Q: What does r2SCAN give for Sr3Cu2Au4 (C2/m)?
A: The width of hyperbolic range is 0.00 eV and the mean interband ε2 from 800 to 2500 nm is 14.

Q: What does r2SCAN give for AgZnIn (P4/nmm)?
A: The width of hyperbolic range is 0.00 eV and the mean interband ε2 from 800 to 2500 nm is 54.

Q: What does r2SCAN give for Ti8PdAu3 (P4/mmm)?
A: The width of hyperbolic range is 0.00 eV and the mean interband ε2 from 800 to 2500 nm is 36.

Q: What does r2SCAN give for orthorhombic Y2B4C (Immm)?
A: The width of hyperbolic range is 0.00 eV and the mean interband ε2 from 800 to 2500 nm is 19.